Calculated properties

Mg2CdN2 [C2/m] by r2SCAN meta-GGA => ⟨dNN⟩ (Cd site, 3-fold coordination) 2.243 Å
SnCdS2 [Pm], on the lattice of SnGeS2 by r2SCAN+rVV10 (remark: doubtful: two programs disagree under rVV10) => ⟨dNN⟩ (Cd site, 3-fold coordination) 2.616 Å